Calculated properties

| Compound | Case | Functional | Remark | Electrostatic potential step (vacuum above minus below) [mV] | Interlayer shear mode of rigid layers [cm-1] | Interlayer breathing mode of rigid layers [cm-1] |
|---|---|---|---|---|---|---|
| bilayer of PtSSe (S-Pt-Se from the bottom) on H-MoTe2 in AbA CaB stacking | stacking order: bottom → top, anions: uppercase, in-plane lattices: strained to match | rev-vdW-DF2 | not checked against measurements | 352.2 | 16.4 | 27.0 |